aqueous [Ru(C₂H₈N₂)₂(H₂O)₂]³⁺ ion, octahedral, doublet, ligand bound by 4 amine N; ligand, in any protonation state: ethylenediamine
functional: ωB97M-V/SMD//B3LYP-D4 with 12 explicit outer waters
total outer-water charge (IAO): 0.49 e

monoclinic HfO2 (space group P21/c), Si on Hf's site next to Sn on Hf's site, charge -2, C1 symmetry, local vibrational mode: the highest of 3, mainly a stretch of O-Si
functional: PBEsol at r2SCAN's lattice
remark: its lab check passed, but had no case like this; the structure may be metastable in r2SCAN
harm. freq.: 919 cm⁻¹